mBEEF run on barium iron tantalate in P4/mmm, no. 123, P4/mmm site ordering, fraction of unlike pairs = 33% finished: magnetic moment per atom = 0.48 μ_B/atom